Computed values

Sc4SbTe3 [P63/mmc] was studied in r2SCAN, from the optical spectrum, where its plasma energy of the free electrons equals 2.82 eV.
CaMo2O4 [Fd-3m] was studied in r2SCAN+U, where its lowest optical vibration at Γ equals 132 cm⁻¹.
Within r2SCANh, PrLuO3 perovskite is found to have an electronic permittivity of 4.12, a lowest optical vibration at Γ of 70 cm⁻¹ and a highest vibration at Γ, with the longitudinal shift of 646 cm⁻¹.
Sr10MnRu4O20 [I4/mmm] was studied in r2SCAN meta-GGA, where its volume equals 13.6 Å³/atom.
La2Cu2Sn [P4/mbm] was studied in r2SCAN meta-GGA, where its ratio of the second-greatest to the greatest of the three principal plasma energies equals 1, its share of sunlight that a flat surface absorbs equals 41 %, its transmittance of daylight through a film 10 nm thick equals 27 %, its plasmonic quality −ε1/ε2 at 800 nm equals 0.11, its reflectance at 800 nm equals 60 % and its contrast of the reflectance between polarisations at 800 nm equals 3 points.
BaInGeF(102) [P4/nmm] was studied in r2SCAN meta-GGA, where its surface energy equals 0.47 J/m2.
LaIrAs [I41md] was studied in r2SCAN meta-GGA, where its formation energy equals -1.18 eV/atom.
AgCuAl2S4 [I-42m] was studied in BSE on r2SCAN, where its linear dichroism of the S K edge equals 0.07 Mb and its depth of the S K edge's first peak under the conduction band by the Bethe-Salpeter equation equals -0.9 eV.
Within r2SCAN+rVV10, for the best-conducting or the mean polarisation, Pm4HgS2 [R-3m] (remark: above a zero of ε1 at 0.46 eV that is too damped to count) is found to have an energy of the lowest plasmon for the best-conducting or the mean polarisation of 12.97 eV.
AgSn4Se8 [R-3m] was studied in the Boltzmann equation for a metal (r2SCAN, scaled by Ziman's formula, with PBEsol's spin-orbit correction), where its phonon-limited resistivity at 77 K by Ziman's formula in r2SCAN, with any correction for spin-orbit coupling equals 14.22 μΩ cm.
CaCu3Ga2(21-32) [P6/mmm] was studied in r2SCAN meta-GGA, where its work function equals 3.79 eV.
Ru4Al3B2 [P4/mmm] was studied in r2SCAN meta-GGA, where its width of the hyperbolic range of photon energy equals 0.00 eV, its chroma C* equals 2, its lightness L* equals 71.3, its redness a* equals 1, its yellowness b* equals 1 and its least plasma energy over polarisations equals 2.83 eV.